{"formula": "Cs3Tl3VBr8", "sg": "R-3m", "xc": "r2SCAN+U+rVV10", "magnitude of the V spin magnetic moment with spin-orbit coupling [Bohr magnetons]": 2.63}
{"formula": "Ti2VTe4", "sg": "Cm", "xc": "DFT (r2SCAN)", "magnitude of the V spin magnetic moment with spin-orbit coupling [Bohr magnetons]": 2.33}